Computed values

compound, space group, system, functional, remark, result
clinopyroxene magnesium metagermanate, "C2/c, no. 15", under an applied pressure of 3 GPa, PBEsol+D3(BJ), -, hole mass (harmonic mean over directions) 1.880 m_e
Ta3VO10, "Pm, no. 6", "(001) biaxial strain, ε = +1.2%", vdW-DF-cx, -, hole mass (harmonic mean over directions) 2.302 m_e
double perovskite cesium silver indium bromide, -, -, DFT-r2SCAN, doubtful, hole mass (harmonic mean over directions) 0.525 m_e
Ca4Nb2O9, "P-3m1, no. 164", -, DFT-r2SCAN, doubtful, hole mass (harmonic mean over directions) 1.716 m_e
vanadium pentoxide (V2O5), -, "freestanding sheet, +1.2% uniaxial strain along the shortest lattice vector", DFT-PBE, doubtful, hole mass (harmonic mean over directions) 5.328 m_e
Ce2HfO6, "Immm, no. 71", -, DFT-PBEsol, -, hole mass (harmonic mean over directions) 1.499 m_e; energy relative to the P-3m1 structure 8.46 meV/atom
As2Si3O9, "P63/m, no. 176", -, PBE+D3(BJ), -, hole mass (harmonic mean over directions) 3.106 m_e
ScGa2AlO6, "R3, no. 146", [11-20]–[1-100] shear strain: +3.6%, DFT-PBE, -, hole mass (harmonic mean over directions) 1.918 m_e; energy relative to the unstrained cell 3.886 meV/atom; shear stress 3.391 GPa